First-principles data

formula; system; functional; remark; median permeation activation energy EP (5 cells, maximum along the most favorable pathway through the glass, measured from the free gas) [eV]; zero-point-corrected permeation barrier (maximum along the most favorable pathway through the glass, referenced to the isolated gas-phase species, median of 5 simulation cells) [eV]; energy barrier for diffusion along the easiest path through the glass (highest point minus lowest-energy site, median of 5 supercells) [eV]; diffusion barrier including zero-point energy, from the lowest-energy site to the top of the easiest path through the glass (median over 5 cells) [eV]
SiO2 glass; one Cl2 molecule; r2SCAN+rVV10; "not checked against measurements; a learned potential made the glass"; 1.21; 1.25; 1.83; 1.84